First-principles data

r2SCAN predicts that Ru2Rh5Pt2 in P-1 has a principal EFG component V$_{zz}$ at the Pt site of 1.07 ×10²¹ V/m² and a Pt quadrupolar asymmetry parameter η$_Q$ of 0.87.
HSE06+SOC predicts that electrons as charge carriers in Ba$_5$In$_4$Te$_4$S$_7$ in Imm2, orthorhombic has an absolute Seebeck coefficient S(T = 900 K) at doping level N = 1e+18 cm⁻³ of -497 uV/K, an absolute Seebeck coefficient S(T = 900 K) at doping level N = 1e+19 cm⁻³ of -305 uV/K and an absolute Seebeck coefficient S(T = 900 K) at doping level N = 1e+20 cm⁻³ of -155 uV/K.
r2SCAN predicts that the 197Au Mössbauer spectrum of AuTi4N2S in P-6m2 has an Au quadrupole splitting of -3.88 mm/s, a principal EFG component V$_{zz}$ at the Au site of -36.6 ×10²¹ V/m² and an Au quadrupolar asymmetry parameter η$_Q$ of 0.00.
r2SCAN predicts that SrCaSn$_2$ in P4/mmm, tetragonal has a VLT (10 nm film) of 46 %.
r²SCAN+SOC gives hole transport in 15R-zinc sulfide a peak thermoelectric power factor per relaxation time at 300 K for a thermopower magnitude of 100 μV/K or more of 9.6 ×10¹⁰ W/(m K² s).
r2SCAN predicts that Zr$_3$Co$_8$Au in P3m1, trigonal has a principal EFG component V$_{zz}$ at the Au site of -0.51 ×10²¹ V/m², an Au quadrupolar asymmetry parameter η$_Q$ of 0.00, an absolute value of eQV_zz/h at the gold nucleus of 6.81 MHz and a position of the highest-frequency peak in the gold NQR spectrum of 3.40 MHz.
r2SCAN predicts that Mg$_2$Co$_2$Ge in P4/mbm, tetragonal has a C$_{66}$ of 29.2 GPa.
r2SCAN predicts that Zr$_3$Mn$_2$Cu in P4/mmm, tetragonal has a T$_{Curie}$ of 1030 K, a T$_{MFA}$ of 1290 K, a paramagnetic Curie–Weiss temperature of 1290 K, a magnon band width of 400 meV, a spin wave stiffness D of 1080 meV Å² and an exchange stiffness constant A$_{ex}$ of 18 pJ/m.
r²SCAN+SOC gives MnFeCo$_2$ in Imm2, orthorhombic a Mn orbital moment for magnetization along the c axis of 0.012 μB, a Fe orbital moment for magnetization along the c axis of 0.052 μB, a Mn orbital magnetic moment (spin quantization axis along a) of 0.014 μB and a Fe orbital magnetic moment (spin quantization axis along a) of 0.052 μB.
r²SCAN+rVV10 predicts that KNa2AuS2 in Pnnm has a principal EFG component V$_{zz}$ at the Au site of -56.0 ×10²¹ V/m², an Au quadrupolar asymmetry parameter η$_Q$ of 0.01, an absolute value of eQV_zz/h at the gold nucleus of 740 MHz and a position of the highest-frequency peak in the gold NQR spectrum of 370 MHz.
r2SCAN predicts that Mn3NiPt4 in I4/mmm has a principal EFG component V$_{zz}$ at the Pt site of 8.81 ×10²¹ V/m² and a Pt quadrupolar asymmetry parameter η$_Q$ of 0.28.
r²SCAN+rVV10 gives TcO$_3$F (pertechnetyl fluoride) in P2$_1$/c, monoclinic (at 300 K) an isotope-pure lattice thermal conductivity (LTC) of 1.8 W m⁻¹ K⁻¹ and a heat-capacity-weighted anharmonic linewidth-to-frequency ratio in percent of 2.6.